Computed values

Task: estimate the LAK result for ScInCS (space group P2/m).
Answer: calculated E_g 0.0 eV

Q: What does HSE06+D3(BJ) give for C14H30Cl2N4O8 (space group P1) (at 2 GPa)?
A: The calculated E_g is 6.2 eV.

Q: What does HSE06 give for Co3Pt2Ni (space group P3m1)?
A: The calculated E_g is 0.0 eV.

Task: estimate the r2SCAN result for YPd (space group Pnma).
Answer: calculated E_g 0.0 eV